DFT results

According to PET-OMAD-S (machine-learned potential), a neutral N interstitial in intermetallic Hf4IrZn3 (Pmmm, orthorhombic) (32-atom supercell, referenced to the pure elements) has an energy of formation of -2.11 eV.

According to MACE-MPA-0 (machine-learned potential), a neutral Pd vacancy (next to 1 Al, 6 Pd and 7 Sc) in intermetallic Sc2Pd3Al (P-3m1, trigonal) (48-atom supercell, referenced to the pure elements) has an energy of formation of 2.09 eV.

At the DFT-r2SCAN level, a neutral H interstitial in lutetium lanthanum oxide LuLaO2 (R-3m, rhombohedral) (28-atom supercell, referenced to the pure elements) shows an energy of formation of 0.02 eV.

At the PET-OMat-S (machine-learned potential) level, a neutral S vacancy in CdMgSTe (Pmm2, orthorhombic) (32-atom supercell, referenced to the pure elements) shows an energy of formation of 3.19 eV.

According to r2SCAN+D3(BJ)-ATM, a neutral N vacancy (next to 1 In and 5 Y) in yttrium scandium indium nitride YScInN3 (P4/nmm, tetragonal) (48-atom supercell, referenced to the pure elements) (remark: doubtful) has an energy of formation of 3.43 eV.

According to DFT-r2SCAN, a neutral Ga-on-Y antisite (6-fold site) in Y4GaN3 (P63/mmc) (48-atom cell, from the pure elements) has an energy of formation of 5.02 eV.

According to SCAN+rVV10, a neutral Te vacancy (next to 1 Mg and 3 Zn) in MgS3Te2Zn4 (Cm, monoclinic) (30-atom supercell, referenced to the pure elements) (remark: doubtful: it includes the strain energy of another functional's geometry) has an energy of formation of 2.93 eV.

According to MACE-MPA-0+D3(BJ) (machine-learned potential), a neutral Be vacancy in beryllium selenide (BeSe) (P4/nmm, tetragonal) (64-atom simulation cell, Se-rich chemical potentials) has an energy of formation of 0.94 eV.